First-principles data

Calculations on Ba3Pd2P2 [Immm] with r2SCAN+rVV10 yield a Pd–P nearest-neighbor distance of 2.44 angstrom, a Ba–Pd nearest-neighbor distance of 3.05 angstrom and a Ba–P nearest-neighbor distance of 3.35 angstrom. Calculations on Sr2Rh4Sn3As [P-4m2] with r²SCAN yield a Rh–As nearest-neighbor distance of 2.57 angstrom, a Rh–Sn nearest-neighbor distance of 2.57 angstrom and a Sr–Sn nearest-neighbor distance of 3.42 angstrom. Calculations on Hf4BiAs2P [P-6m2] with r²SCAN yield a Hf–As nearest-neighbor distance of 2.63 angstrom, a Hf–P nearest-neighbor distance of 2.72 angstrom and a Hf–Bi nearest-neighbor distance of 2.99 angstrom. Calculations on PrCr2Al20 [Fd-3m] with r²SCAN yield a Cr–Al nearest-neighbor distance of 2.55 angstrom, a first-neighbor distance r(Al–Al) of 2.70 angstrom and a Pr–Al nearest-neighbor distance of 3.12 angstrom. With r²SCAN, we obtain for olivine Lu2ZnS4 a Zn–S nearest-neighbor distance of 2.27 angstrom and a Lu–S nearest-neighbor distance of 2.65 angstrom. Calculations on La3Pt4Al7 [C2/m] with r²SCAN yield a Pt–Al nearest-neighbor distance of 2.51 angstrom, a La–Pt nearest-neighbor distance of 2.98 angstrom and a La–Al nearest-neighbor distance of 3.15 angstrom. Calculations on CmZnPO [R-3m] with r²SCAN yield a shortest Cm–O bond length of 2.34 angstrom and a Zn–P nearest-neighbor distance of 2.39 angstrom. Calculations on Mg14ZnSb [Amm2] with r²SCAN yield a Mg–Zn nearest-neighbor distance of 3.05 angstrom, a Mg–Sb nearest-neighbor distance of 3.08 angstrom and a first-neighbor distance r(Mg–Mg) of 3.09 angstrom. With r²SCAN, we obtain for Mg2Cu3In [P63/mmc] a first-neighbor distance r(Cu–Cu) of 2.44 angstrom, a Cu–In nearest-neighbor distance of 2.60 angstrom and a Mg–Cu nearest-neighbor distance of 2.97 angstrom. Calculations on Ba2Cu2Cm2Ti2O11 [P4/mmm] with r2SCAN+U yield a Ti–O nearest-neighbor distance of 1.85 angstrom, a Cu–O nearest-neighbor distance of 1.96 angstrom, a shortest Cm–O bond length of 2.47 angstrom and a Ba–O nearest-neighbor distance of 2.79 angstrom. With r²SCAN, we obtain for Pd4Cu3Ge [I4/mmm] a Pd–Cu nearest-neighbor distance of 2.59 angstrom and a Pd–Ge nearest-neighbor distance of 2.59 angstrom. With r2SCAN+rVV10, we obtain for Hg3In4Cl4 [Amm2] an In–Cl nearest-neighbor distance of 2.86 angstrom and a Hg–In nearest-neighbor distance of 3.23 angstrom.